compound	space group	system	method	remark	surface energy [J/m²]
ClCuIn$_{2}$Se$_{3}$ (010) surface	Cm	10.2 Å thin film	DFT (PBEsol)	-	0.40
MgRh$_{2}$Si (001) surface	Cmcm	10.5 Å thin film	HISS	doubtful: it includes the strain energy of another functional's geometry	1.91
MoPd$_{2}$ (001) surface	Cmcm	11.1 Å thin film	SOGGA	doubtful: it includes the strain energy of another functional's geometry	2.25
ordered Cd$_{0.2}$Hg$_{0.8}$Se$_{0.2}$Te$_{0.8}$ (100) surface	Imm2	9.1 Å thin film	r²SCAN+SOC	doubtful: it includes the strain energy of another functional's geometry	0.17
BaSiF6	Fm-3m	(110) surface, 12.1 Å film	r²SCAN+D4+SOC	-	0.55
Ag$_{2}$GeMgS$_{4}$ (100) surface	I-4	11.3 Å thin film	r²SCAN+rVV10	-	0.76
Pt2SnBi	Pmmn	(100) surface, 8.4 Å film	DFT (r2SCAN)	-	0.91
CaPd$_{2}$Sn (100) surface	Pmmn	11.4 Å thin film	DFT (PBEsol)	-	1.03
Ca$_{2}$CuF$_{8}$ (100) surface	C2/m	8.9 Å thin film	PBEsol+D3(BJ)	doubtful: it includes the strain energy of another functional's geometry	0.70
NbRu$_{3}$ (0001) surface	P6$_{3}$/mmc	4.3 Å thin film	hybrid DFT (HSE06)	doubtful: it includes the strain energy of another functional's geometry	2.41
CuF$_{6}$LiNa (11-20) surface	P312	5.0 Å thin film	hybrid DFT (HSE06)	doubtful: it includes the strain energy of another functional's geometry	-0.02
Mo$_{3}$V$_{5}$ (110) surface	P4/mmm	6.4 Å thin film	r²SCAN+rVV10	-	3.13
CMo$_{2}$Ta (11-20) surface	P6$_{3}$/mmc	7.5 Å thin film	HSE03	doubtful: it includes the strain energy of another functional's geometry	2.99
In2S2Se	C2/c	(001) surface, 8.9 Å film	DFT (r2SCAN)	-	0.04
SrZn2F6	P-31m	(11-20) surface, 10.6 Å film	optB88-vdW	doubtful: it includes the strain energy of another functional's geometry	0.69
ScNiP	Pnma	(100) surface, 12.5 Å film	DFT (LDA)	doubtful: it includes the strain energy of another functional's geometry	2.43